crystal, space group, system, functional, remark, result
RaSr2F6, "I4/mmm, tetragonal", "neutral radium-site vacancy, 36-atom cell", rMS-RPBEl, -, total spin moment per cell 2 μB; maximum local spin moment 0.168 μB
BNbO4, "F-43m, cubic", "phosphorus at the oxygen position, 1 in 16", optB86b-vdW, -, total spin moment per cell 1 μB; maximum local spin moment 0.333 μB
(10-10)-oriented MgPdF6 surface, "R-3, rhombohedral", 7.2 Å film, HSE, doubtful: it includes the strain energy of another functional's geometry, E_surf 1.5 J/m²
Zr2TiC2, "C2/m, monoclinic", -, GGA-PBEsol, -, "N(E) within ~0.2 eV of EF 0.423 states/eV per atom; Hill shear modulus 119.5 GPa; Young's modulus E in the Hill approximation 292.6 GPa; VRH Poisson's ratio 0.224; vL (polycrystal) 7.513 km s⁻¹; speed of sound (shear waves, polycrystal) 4.479 km s⁻¹"
RbSO4F, P-1, "P substituting for S, 16.7% P", DFT-LDA, -, computed largest energy gap near the Fermi level 2.458 eV; computed gap between the highest occupied and lowest unoccupied levels 0.205 eV
(11-20)-oriented La2Pt3NiIn2 surface, "P3m1, trigonal", 6.9 Å film, GGA-PBEsol, -, N(E) within ~0.2 eV of EF 0.646 states/eV per atom
(100)-oriented K2PtAs2 surface, "Cmcm, orthorhombic", 6.3 Å film, r²SCAN, -, ionization potential (IP) 1.4 eV
KCuTe, "P6_3/mmc, hexagonal", "zinc at the copper position, 1 in 8", r2SCAN+rVV10, "doubtful: the moment doesn't fit the electron count, so bands are partly filled on this k-mesh", computed largest energy gap near the Fermi level 0.504 eV; computed gap between the highest occupied and lowest unoccupied levels 0.000 eV
Zr2WMoS8, Pmm2, "neutral F interstitial, 24-atom cell", rVV10, "doubtful: the cell, or its vacuum, may be too small for this result", N(E) within ~0.4 eV of EF 0.579 states/eV per atom
Ca3Au2Ga7, "C2/m, monoclinic", "neutral interstitial hydrogen atom, 36-atom cell", GGA-PBEsol, -, N(E) within ~0.4 eV of EF 0.341 states/eV per atom
NbMo3Se8, "P-6m2, hexagonal", "sulfur at the selenium position (site 2 of 4), 1 in 24", SevenNet-l3i5 (machine-learned potential), doubtful: it includes the strain energy of another functional's geometry, substitution energy -0.2 eV
ordered HgS0.5Se0.5, "I-42d, tetragonal", -, PET-OMAD-S (machine-learned potential), -, bulk elastic modulus 54 GPa
rock-salt manganese mononitride, -, "bismuth at the manganese position, 1 in 16", GGA-PBEsol, not the ground state; doubtful, total spin moment per cell 42.49 μB
Ta5Cu4Ge4, "P-1, triclinic", -, r²SCAN, -, N(E) within ~0.4 eV of EF 0.277 states/eV per atom
Mg2Ta2Ir3, "R-3m, rhombohedral", "neutral iridium-site vacancy (11-fold site), 28-atom cell", DFT-LDA, -, N(E) within ~0.4 eV of EF 0.479 states/eV per atom
In6Ga2TeSe7, Cm, -, HSE12, -, computed band-gap energy 1.5 eV
Li2HgBr4, "I-42m, tetragonal", -, HISS, -, computed largest energy gap near the Fermi level 4.137 eV; computed gap between the highest occupied and lowest unoccupied levels 4.137 eV
SrCu2GeS4, "P3_221, trigonal", "neutral sulfur self-interstitial, 24-atom cell, from the pure elements", GGA-PBEsol, -, E_form 0.8 eV
SrPdAuAsBi, P4/nmm, -, r2SCAN+SOC, -, N(E) within ~0.4 eV of EF 0.418 states/eV per atom
SrCaNb2O6, I-42m, -, GGA-PBEsol, -, volume per atom 13 Å3/atom
Sr2Au, "I4/mcm, tetragonal", "zinc at the gold position, 1 in 8", GGA-PBEsol, -, N(E) within ~0.4 eV of EF 0.818 states/eV per atom
MnBiO4, "I4_1/amd, tetragonal", -, HSE, -, net magnetic moment μ 0.3 μ_B/atom
WNiAl2, "Fm-3m, cubic", "zinc at the nickel position, 1 in 8", r²SCAN, -, N(E) within ~0.4 eV of EF 0.691 states/eV per atom
Ca2SnS4, "Ama2, orthorhombic", "neutral tin-site vacancy, 28-atom cell, from the pure elements", r2SCAN+rVV10, -, E_form 3.8 eV